Computed values

Within rev-vdW-DF2, the reaction cyclo[CH(SiI3)CHCHCHCH]* → (Cp)* + SiI3* on Si-terminated C54-TiSi2(111) (remark: not checked against measurements; the surface itself rearranges) is found to have a reaction energy for separately adsorbed reactants and products of -0.97 eV.
the decomposition of surface-bound PFO to surface-bound PO and fluorine adatom on Ru(0001) was studied in RPBE//rev-vdW-DF2 (remark: not checked against measurements), where its reaction energy for separately adsorbed reactants and products equals 0.16 eV.
the ligand-elimination step MoI* + H* → Mo* + HI* on Mo(110) was studied in RPBE//rev-vdW-DF2 (remark: this method puts whole depositions too far uphill), where its reaction energy for separately adsorbed reactants and products equals 2.22 eV.
Within optB88-vdW//rev-vdW-DF2, Al(CH3CH(CH3)O)Cl2* → Al(CH3CH(CH3)O)Cl* + Cl* on the Al-terminated γ-TiAl(110) surface (remark: this method puts whole depositions too far uphill) is found to have a reaction energy for separately adsorbed reactants and products of 0.31 eV.